We ran r²SCAN+SOC on N on the As site (NAs) in Al$_{4}$PAs$_{2}$Sb [Amm2] (substituted fraction x = 1/12) (remark: doubtful: it includes the strain energy of another functional's geometry) and found that its ΔE$_{sub}$ is 0.22 eV. We ran DFT (LDA) on Mg on the Ga site (MgGa) (next to 4 As) in AlGaAsSb [R3m] (substituted fraction x = 1/8) (remark: doubtful: it includes the strain energy of another functional's geometry) and found that its ΔE$_{sub}$ is -0.08 eV. We ran PET-OMAD-S (machine-learned potential) on P on the Pt site (PPt) in PtTe [R$\bar{3}$m] (substituted fraction x = 1/14) (remark: doubtful: it includes the strain energy of another functional's geometry) and found that its ΔE$_{sub}$ is 0.32 eV. We ran DFT-PBEsol on In on the Ge site (InGe) in ordered Ge$_{1.5}$Si$_{1.5}$N$_{4}$ [R3] (substituted fraction x = 1/6) and found that its ΔE$_{sub}$ is 2.66 eV. When Zn on the Ga site (ZnGa) in Ga$_{2}$Cu$_{2}$NiPdZr$_{2}$ [P$\bar{4}$m2] (substituted fraction x = 1/8) is calculated with PET-OMat-S (machine-learned potential), the ΔE$_{sub}$ is 0.43 eV. When Br substituting for I (site 2 of 4) in RaI4 [P-1] (1 in 24) is calculated with PET-MAD-S 1.6+D3(BJ) (machine-learned potential), the ΔE$_{sub}$ is -0.54 eV. When Ta on the Nb site (TaNb) (next to 1 In, 12 Mn and 3 Nb) in InMn$_{8}$Nb$_{3}$ [P3m1] (substituted fraction x = 1/9) is calculated with SevenNet-l3i5 (machine-learned potential), the ΔE$_{sub}$ is -0.20 eV. We ran MACE-MPA-0 (machine-learned potential) on Au substituting for Cu in MgCu4In [F-43m] (1 in 16) and found that its ΔE$_{sub}$ is -0.28 eV. We ran N12 on Au on the Ga site (AuGa) in AlGaCuHf [Pmmm] (substituted fraction x = 1/8) (remark: doubtful: it includes the strain energy of another functional's geometry) and found that its ΔE$_{sub}$ is 0.64 eV. When N on the O site (NO) in double perovskite barium ytterbium niobate (substituted fraction x = 1/18) is calculated with DFT-HSE06 (remark: doubtful: it includes the strain energy of another functional's geometry), the ΔE$_{sub}$ is 5.85 eV. We ran r²SCAN+D3(BJ) on Bi on the Se site (BiSe) in Zn$_{2}$Mg$_{2}$SeTe$_{3}$ [Pm] (substituted fraction x = 1/4) and found that its ΔE$_{sub}$ is 2.59 eV. We ran DFT-PBEsol on Pb on the Ti site (PbTi) (site 2 of 2) in D024 Pd$_{3}$Ti [P6$_{3}$/mmc] (substituted fraction x = 1/12) and found that its ΔE$_{sub}$ is 1.65 eV. When Ga on the Cd site (GaCd) (site 4 of 4) in Cd$_{2}$MgS$_{3}$ [P3m1] (substituted fraction x = 1/12) is calculated with DFT-HSE06 (remark: doubtful: it includes the strain energy of another functional's geometry), the ΔE$_{sub}$ is 1.21 eV. When P substituting for Se (4-fold site) in Sr2SnSe4 [Ama2] (1 in 16) is calculated with r²SCAN+D3(BJ)-ATM, the ΔE$_{sub}$ is 2.57 eV. We ran r²SCAN+SOC on Pd on the Au site (PdAu) in Ag$_{2}$Au [Immm] (substituted fraction x = 1/9) (remark: doubtful: it includes the strain energy of another functional's geometry) and found that its ΔE$_{sub}$ is -0.19 eV. When Au substituting for Ga (site 1 of 2) in monoclinic Ga2S3 [Cc] (1 in 24) is calculated with DFT-PBEsol, the ΔE$_{sub}$ is 3.12 eV. When Se on the S site (SeS) in HgCuAgSiS$_{4}$ [I$\bar{4}$] (substituted fraction x = 1/16) is calculated with DFT-PBEsol, the ΔE$_{sub}$ is 0.34 eV. When Zn on the Ta site (ZnTa) in cubic tantalum(IV) carbide (substituted fraction x = 1/27) is calculated with MACE-MPA-0 (machine-learned potential), the ΔE$_{sub}$ is 3.06 eV. We ran SevenNet-l3i5 (machine-learned potential) on Fe on the Os site (FeOs) in osmium(IV) bromide [Cmmm] (substituted fraction x = 1/6) (remark: doubtful: it includes the strain energy of another functional's geometry) and found that its ΔE$_{sub}$ is -1.11 eV. We ran DFT-PBEsol on Ge substituting for As (4-fold site) in Ba3PAs [Cmmm] (1 in 6) (remark: doubtful: it relaxed to a cell whose proportions differ from the given one's by over 8%) and found that its ΔE$_{sub}$ is 1.70 eV. We ran PET-MAD-S 1.6 (machine-learned potential) on Bi on the Au site (BiAu) (6-fold site) in Au$_{3}$Ni$_{3}$Te$_{8}$ [R$\bar{3}$m] (substituted fraction x = 1/6) and found that its ΔE$_{sub}$ is 0.16 eV. When Sb on the Se site (SbSe) in ordered SrSe$_{0.8}$Te$_{0.2}$ [I4/m] (substituted fraction x = 1/16) is calculated with r²SCAN+D4, the ΔE$_{sub}$ is 3.52 eV. When Pb on the Sn site (PbSn) in ζ-Sn$_{3}$Cu$_{10}$ [P6$_{3}$/m] (substituted fraction x = 1/6) is calculated with PET-OMat-S (machine-learned potential), the ΔE$_{sub}$ is 0.82 eV. We ran DFT-r2SCAN on Li substituting for Zn in Ag2ZnI4 [Pmn21] (1 in 4) and found that its ΔE$_{sub}$ is -0.18 eV.